Simulation summary

1. Ge-doped monoclinic Hf0.25Zr0.75O2 (P21/c) with 6.25% of cation sites substituted, stress-free, one quasi-random Zr23Hf7Ge2O64 cell: r2SCAN+rVV10 (remark: not checked against measurements) Hill-averaged bulk modulus 213 GPa, isotropic aggregate shear modulus, (GV + GR)/2 88 GPa
2. ZrO2:Al,Ta (3.12 and 3.12 cat%, respectively) in the monoclinic P21/c phase, stress-free, one quasi-random Zr30AlTaO64 cell: r2SCAN+rVV10 (remark: not checked against measurements) Hill-averaged bulk modulus 175 GPa, isotropic aggregate shear modulus, (GV + GR)/2 90 GPa
3. m-Hf0.5Zr0.5O2 (space group P21/c) with substitutional La at 6.25% and Sc at 6.25% of cation sites plus charge-compensating vacancies at 3.12% of O sites, stress-free, one quasi-random Hf14Zr14La2Sc2O62 cell: r2SCAN+rVV10 (remark: not checked against measurements) Hill-averaged bulk modulus 139 GPa, isotropic aggregate shear modulus, (GV + GR)/2 80 GPa
4. Ga- and Ta-codoped o-HfO2 (Pca2₁), Ga at 12.5% and Ta at 12.5% of the cation sublattice, stress-free, one quasi-random Hf24Ga4Ta4O64 cell: r2SCAN (remark: not checked against measurements; the polar phase is strongly distorted; uncertain, as one strain is very soft) Hill-averaged bulk modulus 85 GPa, isotropic aggregate shear modulus, (GV + GR)/2 63 GPa
5. vacancy-compensated Pb-doped Pca2₁ Hf0.5Zr0.5O2, Pb on 9.38% of cation sites and vacancies on 4.69% of O sites, stress-free, one quasi-random Zr15Hf14Pb3O61 cell: r2SCAN (remark: not checked against measurements) Hill-averaged bulk modulus 160 GPa, isotropic aggregate shear modulus, (GV + GR)/2 85 GPa
6. P42/nmc tetragonal ZrO2 containing 37.5% titanium on the metal sites, stress-free, one quasi-random Zr20Ti12O64 cell: r2SCAN+rVV10 (remark: not checked against measurements; the tetragonal cell is distorted, and is tetragonal only on average) Hill-averaged bulk modulus 184 GPa, isotropic aggregate shear modulus, (GV + GR)/2 60 GPa
7. tetragonal (P42/nmc) ZrO2 with La on 6.25% of the cation sites and compensating vacancies on 1.56% of the O sites, with the dopants filling adjacent cation planes in turn, normal to the polar phase's b axis, stress-free, Zr30La2O63 cell: r2SCAN+rVV10 (remark: not checked against measurements; the tetragonal cell is distorted, and is tetragonal only on average) Hill-averaged bulk modulus 177 GPa, isotropic aggregate shear modulus, (GV + GR)/2 69 GPa
8. polar orthorhombic (Pca21) ZrO2 with La on 6.25% of the cation sites and F on 3.12% of the anion sites, stress-free, one quasi-random Zr30La2O62F2 cell: LDA (remark: not checked against measurements) Hill-averaged bulk modulus 217 GPa, isotropic aggregate shear modulus, (GV + GR)/2 99 GPa
9. polar orthorhombic (Pca21) HfO2 with Ce on 18.8% of the cation sites, stress-free, one quasi-random Hf26Ce6O64 cell: r2SCAN+rVV10 (remark: not checked against measurements) Hill-averaged bulk modulus 219 GPa, isotropic aggregate shear modulus, (GV + GR)/2 102 GPa
10. tetragonal (P42/nmc) phase of Hf0.5Zr0.5O2 doped with Zn on 9.38% of cation sites, with 4.69% of the O sites vacant for charge compensation, stress-free, one quasi-random Zr15Hf14Zn3O61 cell: r2SCAN+rVV10 (remark: not checked against measurements; the tetragonal cell is distorted, and is tetragonal only on average) Hill-averaged bulk modulus 202 GPa, isotropic aggregate shear modulus, (GV + GR)/2 84 GPa
11. tetragonal (P42/nmc) ZrO2 with uncompensated vacancies on 6.25% of the O sites, stress-free, Zr32O60 cell: r2SCAN+rVV10 (remark: not checked against measurements) Hill-averaged bulk modulus 194 GPa, isotropic aggregate shear modulus, (GV + GR)/2 77 GPa
12. HfO2:In,Ta (6.25 and 6.25 cat%, respectively) in the monoclinic P21/c phase, stress-free, one quasi-random Hf28In2Ta2O64 cell: r2SCAN+rVV10 (remark: not checked against measurements) Hill-averaged bulk modulus 186 GPa, isotropic aggregate shear modulus, (GV + GR)/2 100 GPa
13. polar orthorhombic (Pca2_1) Hf0.5Zr0.5O2, Ge on 6.25% of cation sites, uncompensated O vacancies on 1.56% of O sites, stress-free, one quasi-random Hf15Zr15Ge2O63 cell: HSE06 (remark: not checked against measurements) Hill-averaged bulk modulus 191 GPa, isotropic aggregate shear modulus, (GV + GR)/2 98 GPa
14. yttrium-substituted HfO2 in the ferroelectric o-phase (Pca21) with a cation doping level of 6.25%, a compensating vacancy concentration of 1.56% of O sites and sequential dopant filling of adjacent (001) cation layers, stress-free, Hf30Y2O63 cell: LDA (remark: not checked against measurements) Hill-averaged bulk modulus 231 GPa, isotropic aggregate shear modulus, (GV + GR)/2 111 GPa
15. tetragonal Hf0.5Zr0.5O2:Al,Ta (P42/nmc, 6.25% Al and 6.25% Ta relative to all cations), stress-free, one quasi-random Hf14Zr14Al2Ta2O64 cell: r2SCAN+rVV10 (remark: not checked against measurements; the tetragonal cell is distorted, and is tetragonal only on average) Hill-averaged bulk modulus 118 GPa, isotropic aggregate shear modulus, (GV + GR)/2 39 GPa
16. vacancy-compensated Co-doped Pca2₁ Hf0.5Zr0.5O2, Co on 6.25% of cation sites and vacancies on 3.12% of O sites, stress-free, one quasi-random Hf15Zr15Co2O62 cell: r2SCAN+rVV10 (remark: not checked against measurements) Hill-averaged bulk modulus 212 GPa, isotropic aggregate shear modulus, (GV + GR)/2 97 GPa